Simulation summary

Crystal & Case & Theory & Remark & Binding energy to a neighbouring Cu vacancy (positive if they attract) [eV] & Barrier to hop into a neighbouring Cu vacancy [eV] \\
\hline
amorphous Cu$_{50}$Ta$_{50}$ with one Cu atom replaced by P & arithmetic mean over sites & DFT-r2SCAN & not checked against measurements; a learned potential made the glass; only 1 site gave a value; sites were chosen for an easy hop of the host's atom & 0.18 & 1.71 \\